First-principles data

Hf₃Pt (space group Cmcm) was studied in PBEsol, where its energy of formation equals -0.54 eV per atom.

Within SCAN, HfNb₂MoAs₄ (space group Pmm2) (remark: doubtful: it includes the strain energy of another functional's geometry) is found to have an energy of formation of -0.68 eV per atom.

Within r2SCAN, TaMnAu₆ (space group C2/m) is found to have an energy of formation of -0.10 eV per atom.

La₄CoPdN₄ (space group Cmmm) was studied in LDA (remark: doubtful: it includes the strain energy of another functional's geometry), where its energy of formation equals -1.32 eV per atom.

Within r2SCAN, TiTa₃B₄ (space group Pmm2) is found to have an energy of formation of -0.89 eV per atom.

Zr4Ni5Pt3Sn4 (space group P-43m) was studied in vdW-DF2, where its energy of formation equals -0.47 eV per atom.

Within PBEsol, Ge₇C₃ (space group Cm) is found to have an energy of formation of 0.52 eV per atom.

Within LDA, SbS₂ (space group C2/m) (starting from the C2/m structure) (remark: doubtful: it includes the strain energy of another functional's geometry) is found to have an energy of formation of -0.33 eV per atom.

Within LDA, W₃CrO₁₂ (space group Cm) is found to have an energy of formation of -2.35 eV per atom.

Sr2CaBN3 (space group P4/mmm) was studied in BEEF-vdW, where its energy of formation equals -1.01 eV per atom.

Ba₂FePbS₆ (space group P4/mmm) was studied in MACE-MPA-0 (machine-learned potential), where its energy of formation equals -0.77 eV per atom.

HfZr7C4P (space group R3m) was studied in MS-PBEl, where its energy of formation equals -0.85 eV per atom.